{"compound": "Ca₂CrTaO₆", "space_group": "P2₁/c, No. 14", "system": "(100) face", "method": "r²SCAN", "surface energy [J/m2]": 1.59}
{"compound": "SrIn₂Te₂Se₂", "space_group": "F222, No. 22", "method": "r2SCAN+rVV10", "formation energy [eV/atom]": -1.00}
{"compound": "ScNiZn", "space_group": "Cmcm, No. 63", "method": "r²SCAN", "density [g/cm³]": 6.13, "energy above competing phases [meV/atom]": -14, "cohesive energy [eV/atom]": 3.86, "states at Fermi level [per eV per atom]": 0.57}
{"compound": "Cs₃VSe₄", "space_group": "I-43m, No. 217", "method": "r²SCAN", "density [g/cm³]": 3.98, "energy above competing phases [meV/atom]": 72, "cohesive energy [eV/atom]": 3.36}